post-reaction complex of the ligand exchange MoI$_4$ + Zn(C$_2$H$_5$)$_2$ → Mo(C$_2$H$_5$)I$_3$ + Zn(C$_2$H$_5$)I in the gas phase, spin multiplicity 3 / ωB97X-D3(BJ) / I–Zn Mayer bond order (shorter extra bond linking the reactants): 0.35 / d(I–Zn) of the longer extra bond linking the two reactants: 2.80 Å / I-Zn Mayer bond index for the longer of the additional bonds between the reactant fragments: 0.30 / net charge of the first reactant fragment from Hirshfeld population analysis: -0.11 e / spin density summed over the first reactant's atoms: 1.97